{"compound": "a single Ru adatom on one layer of pseudomorphic Pd on Ru(0001)", "method": "transition-state theory on PBEsol with r2SCAN+rVV10's prefactor", "remark": "not checked against measurements; the added element's arrangement is assumed; only a scale, as the barrier is under 3 kT", "rate per path of hopping in the easiest direction (400 °C) [s⁻¹]": 1.6e+11}